Simulation summary

With r2SCAN+D4, we obtain for C [Fd-3m] (remark: without LO-TO splitting) a highest-frequency Γ mode without LO–TO splitting of 1330 1/cm. When it is measured, the highest zone-centre phonon is 1332 cm⁻¹ (diamond, single crystal, Raman).